We ran HISS on Hf on In's site next to W on In's site in InGaZnO4 (P2/m) (with its cations ordered, on the In site with 6 O neighbours at a mean 2.19 Å and the In site with 6 O neighbours at a mean 2.19 Å, net spin 1 μB at charge +3 and 2 μB at charge +2, in a metastable form at charge +2) (remark: the pair isn't bound at some charges; this method missed its lab check) and found that its (3+/2+) level relative to the valence band maximum is 2.94 eV and its (3+/2+) level's depth below the conduction band minimum is 1.10 eV.
We ran HSE on O_i in amorphous In2O3 (at a site where it rests at charge 0 as a peroxide ion, with O bonded to In at 2.21 Å, In at 2.42 Å, and O bonded to In at 2.25 Å, In at 2.32 Å, In at 2.56 Å) (remark: a learned potential made the glass; not checked against measurements, and a related check on crystals missed; a single hole may be bound too weakly; one site in one model) and found that its (0/-) level's depth below the conduction band minimum is 0.66 eV, its (-/2-) level's depth below the conduction band minimum is 1.01 eV, its (0/-) level relative to the valence band maximum is 1.22 eV and its (-/2-) level relative to the valence band maximum is 0.87 eV.
We ran PBEsol on HSE06 geometries on interstitial Ir in beta-Si3N4 (P63/m) (charge +2, spin 1/2, about Ci symmetry, nucleus: Si with 4 N at 1.70 to 1.78 Å, 2.84 Å from the atom with the most spin, mean of 2 alike) and found that its spin-up minus spin-down electron count in the atom's Voronoi cell is 0.001 electrons.
We ran r²SCAN on an O atom (bonded to 1 In, 1 Ga and 2 Zn; 3.64 Å from the defect) at an O vacancy holding one H (charge +1; as H on metal; the missing O was bonded to 3 In and 1 Zn; nearest metals Zn at 1.9 Å, In at 2.1 Å, In at 2.2 Å, In at 2.8 Å and Zn at 3.0 Å) in amorphous 5:1:3 indium-gallium-zinc oxide (remark: not checked against measurements; a learned potential made the glass; without the cell's charged background, about 0.2 eV higher per unit of positive charge; with the core hole its sign may differ) and found that its initial-state ΔBE(O 1s) vs. the O mean in the defect-free film is 0.32 eV and its initial-state contribution to the O 1s binding energy shift, referenced to the same atom with no defect present is -0.01 eV.
When a defect pair of carbon substituting for oxygen and the oxygen vacancy in β-gallium oxide (on the O site with 4 Ga neighbours at a mean 2.01 Å and the O site with 3 Ga neighbours at a mean 1.87 Å, net spin 1 μB at charge +3 and 0 μB at charge +2) is calculated with HISS (remark: one charge is never the lowest (negative U); the pair isn't bound at some charges; such values missed their lab check), the Eem^vert (e⁻ capture, initial q = +3) is 2.20 eV and the optical ionization energy (vertical) for electron detrapping from charge +2 is 4.92 eV.
We ran r2SCAN+rVV10 on the short-circuited Cu/PbTiO3/Cu heterostructure (tetragonal P4mm film, all layers (001)-oriented) (16 cation planes thick, ending in TiO2 below and PbO above, fcc Cu strained to fit the film, abrupt single-domain model, polarized toward the top interface, planes counted from the interface that the polarization points away from) (remark: not checked against measurements; the electrode is strained by up to 8.7%) and found that its polar cation–anion offset (out of plane, cation plane no. 7) is 0.31 Å, its polar cation–anion offset (out of plane, cation plane no. 8) is 0.41 Å, its polar cation–anion offset (out of plane, cation plane no. 9) is 0.31 Å, its polar cation–anion offset (out of plane, cation plane no. 10) is 0.41 Å, its polar cation–anion offset (out of plane, cation plane no. 11) is 0.31 Å and its polar cation–anion offset (out of plane, cation plane no. 12) is 0.41 Å.
When the etch step *Al + *OH + HF(g) + HF(g) → *Al-F + HF(g) + H2O(g) (HF turning OH into H2O, with a second HF as the proton's relay) on hydroxylated α-Al2O3(1-102), with 4.1 terminal OH and 4.1 bridging OH per nm² (1.22 nm² cell) is calculated with rev-vdW-DF2//r2SCAN+rVV10 (remark: not checked against measurements; a higher saddle may lie on the way; a lower path may exist; the saddle covers only a later part of the step; the saddle covers only part of the step), the E(TS) − E(adsorbed products) is 1.28 eV.
When an O atom (bonded to 3 In and 1 Zn; to 4 In without the defect; 3.76 Å from the defect) at interstitial H (charge -1; as a hydroxyl; nearest metals Zn at 2.4 Å, In at 2.6 Å, In at 2.6 Å, In at 2.7 Å and In at 2.9 Å) in amorphous In-Zn oxide (In:Zn = 5:1) is calculated with r²SCAN (remark: not checked against measurements; a learned potential made the glass; metals trap two of the electrons, and in HSE06 such forms are almost never as stable as charge +1; includes a lasting rearrangement of the glass; without the cell's charged background, about 0.2 eV higher per unit of positive charge; with the core hole its sign may differ), the initial-state ΔBE(O 1s) vs. the O mean in the defect-free film is -0.82 eV and the initial-state contribution to the O 1s binding energy shift, referenced to the same atom with no defect present is -0.51 eV.
We ran r²SCAN on a defect pair of sodium substituting for zinc and sulfur substituting for oxygen in wurtzite zinc oxide (charge +1) and found that its average net Bader charge of 2 zinc atoms at a distance of 3.4 Å from the defect centre is 1.24 e, its Bader partial charge q on one zinc atom lying 3.6 Å from the defect center is 1.25 e, its Bader partial charge q on one zinc atom lying 3.7 Å from the defect center is 1.19 e, its Bader partial charge q on one oxygen atom lying 3.7 Å from the defect center is -1.28 e, its Bader partial charge q on one oxygen atom lying 3.8 Å from the defect center is -1.27 e and its Bader partial charge q on one oxygen atom lying 3.9 Å from the defect center is -1.28 e.
We ran rev-vdW-DF2//r2SCAN+rVV10 on the reaction Ba* + 2 F* + 2 H(Me2amd)(g) → Ba vacancy + Ba(Me2amd)2(g) + 2 HF(g) (Me2amd = N,N'-dimethylacetamidinate) at a top Ba atom (originally bonded to 7 F) on (111) BaF2 surface (1.48 nm² cell) (remark: r2SCAN+rVV10 missed its lab check on which materials etch) and found that its overall reaction energy, normalised to the number of atoms removed is 6.94 eV.
When a defect pair of silicon substituting for aluminum and silicon substituting for aluminum in B3 aluminum arsenide (charge 0, Cs symmetry, atom: the defect's Si with the longer distance to its nearest As, with 3 As and 3 Al as neighbours) is calculated with r²SCAN (remark: the defect has a further local mode, which wasn't calculated), the single-atom spring constant k_max along the stiffest direction with all other atoms clamped is 11.0 eV/Å², the self-force constant along the middle principal axis with the rest of the lattice frozen is 11.0 eV/Å² and the on-site IFC (softest axis, other atoms fixed) is 5.15 eV/Å².
When a cobalt interstitial in α-arsenic telluride is calculated with r2SCAN+rVV10 (remark: this charge state isn't settled), the net atomic charge of Co from Bader analysis, defect charge state +3 is 0.25 e, the net atomic charge of Co from Bader analysis, defect charge state +2 is 0.35 e, the net atomic charge of Co from Bader analysis, defect charge state 0 is 0.18 e and the net atomic charge of Co from Bader analysis, defect charge state -1 is 0.04 e.
When a C atom (bonded to 3 H and C; one of 3 alike) of intact adsorbed dicobalt hexacarbonyl tert-butylacetylene on bare m-HfO2(-111) surface (coverage 0.76 per nm²) is calculated with r2SCAN ΔSCF on r2SCAN+rVV10 geometries (remark: its lab check passed, but had no case like this; at best metastable, as a reacted form is lower), the C 1s BE (vs. E_vac of the adsorbate-free surface, one-point calibration to experiment) is 289.49 eV.
We ran LAK on r2SCAN geometries on a Zn atom (bonded to 4 O at 1.89 to 2.11 Å) in amorphous 1:2:1 indium-gallium-zinc oxide (defect-free, quenched sample 7) (remark: such values missed their lab check; a learned potential made the glass; the sign means little, as η is near 1) and found that its nuclear quadrupole coupling constant C_Q of ⁶⁷Zn is 24.3 MHz.
We ran RPBE on diffusion of the pair of substitutional Pt and a vacancy on Ni sites along the Σ5 (310)[001] symmetric tilt grain boundary in CsCl-type NiAl (remark: not checked against measurements; a path might leave an antisite behind; a lower path may exist) and found that its migration barrier Em, [1-30] direction is 2.69 eV, its lowest activation energy for migration along the boundary minus that in the bulk is -1.09 eV and its migration barrier in the easiest direction minus the bulk's, plus the segregation energy is -1.54 eV.
We ran transition-state theory with Eckart tunneling on PBE0-D3(BJ)//ωB97X-D3(BJ) on the gas-phase abstraction RhH(PF3)4 + H → Rh(PF3)4 + H2 (remark: not checked against measurements) and found that its log10 of the high-pressure-limit rate constant (cm³ molecule⁻¹ s⁻¹) at 100 °C is -10.0, its log10 of the high-pressure-limit rate constant (cm³ molecule⁻¹ s⁻¹) at 200 °C is -10.1, its log10 of the high-pressure-limit rate constant (cm³ molecule⁻¹ s⁻¹) at 300 °C is -10.1 and its log10 of the high-pressure-limit rate constant (cm³ molecule⁻¹ s⁻¹) at 400 °C is -10.1.